First-principles data

At the r2SCAN meta-GGA level, a neutral S vacancy (site 1 of 3) in NbWS3Se (P3m1) (24-atom cell, from the pure elements) (remark: doubtful: it includes the strain energy of another functional's geometry) shows a ΔE_f of 3.52 eV.